DFT results

low-cristobalite SiO2(101) (single-silanol coverage: 4.9 nm⁻²), band of the Si-O stretch of O bonded to Hf and Si (mixed with the Hf-O stretch of O bonded to Hf and Si; one mode per cell) at the reacting site before the step O-HfBr3* + NH3 → O-HfBr2(NH2)* + HBr (earlier: HfBr4 binds at O-H and loses Br as HBr), 1.6 nm² cell by HSE06-D3(BJ) -> average bond length for the stretching mode 1.618 Å